Computed values

diamond cubic Si in Fd-3m, (110) surface, 5.8 Å film, hydrogen-capped / hybrid DFT (HSE06) / IP: 5.27 eV
ordered Si$_{2.5}$Ge$_{0.5}$N$_4$ in I$\bar{4}$ / PET-OMat-S+D3(BJ) (machine-learned potential) / shear sound speed (polycrystalline): 6.127 km s⁻¹ / Debye temperature from elastic constants: 944.0 K
CuPt-ordered In$_{0.5}$Ga$_{0.5}$As(11$\bar{2}$0) surface, 4.2 Å thick layer / DFT (PBE) (remark: doubtful: it includes the strain energy of another functional's geometry) / specific surface energy: 0.36 J/m2
Si$_4$GeC$_3$ in P$\bar{4}$3m / revTPSS (remark: doubtful) / average DOS within approximately ±0.4 eV of the Fermi level: 0.106 states/eV per atom
rhombohedral aluminium carbide in R$\bar{3}$m, N substituting for C (N$_\text{C}$) (5-fold site), substituted fraction x = 1/12 / PBE0 / theoretical ε(lowest unoccupied) − ε(highest occupied): 0.000 eV
RbCuTiN2 in P-4m2 / hybrid DFT (HSE06) / theoretical band-gap energy: 1.89 eV
Mo4Se5STe2, sheet / LAK (remark: doubtful: it includes the strain energy of another functional's geometry) / ΔE$_f$: -0.55 eV atom⁻¹
titania(B) in C2/m / hybrid DFT (HSE06) / theoretical band-gap energy: 4.42 eV; vs experiment: band gap = 3.0 eV (TiO2 (B), n-type)
Cd$_4$Hg$_2$Se$_5$S in P3m1 / PBEsol0 (remark: doubtful: it includes the strain energy of another functional's geometry) / excess enthalpy over a mechanical mixture of P3m1 Cd$_2$HgS$_3$ and P3m1 Cd$_2$HgSe$_3$: 0.673 meV per atom
ordered Mg$_{0.4}$Zn$_{0.6}$Te(010) surface in R3m, 8.7 Å thick layer / PBE+U / electron affinity (EA): 3.23 eV
CdHgZnS$_3$ in P3m1, neutral missing Cd atom (v$_\text{Cd}$) (site 2 of 2), supercell size: 36 atoms / DFT (PBE) / average outward relaxation of the first-neighbor shell around the defect: -0.105 Å / largest displacement magnitude among host-lattice atoms: 0.153 Å
Ca2SbCl in P3m1 / PBE+D3 / theoretical smallest direct gap: 1.467 eV
RbKSn2O3 in R-3m, Sb substituting for Sn, under +1% of biaxial strain in the (0001) plane (on the ordered crystal's own axes), 12.5% Sb / DFT (PBEsol) / a-axis length: 6.156 Å / lattice constant c: 14.21 Å / doped-site bond distance d$_{avg}$, averaged over the 3 nearest neighbours: 2.006 Å / relative change in volume per atom: -0.876 %
BaNCSI in P2$_1$/m / HSE06@PBE / theoretical band-gap energy: 4.43 eV
Li$_4$H$_3$O$_3$Br in P2$_1$/m / SevenNet-0 (machine-learned potential) / ΔE$_f$: -1.62 eV atom⁻¹
In2Ga4AsSb5 in Pm / PW91 (remark: doubtful) / average DOS within approximately ±0.4 eV of the Fermi level: 0.060 states/eV per atom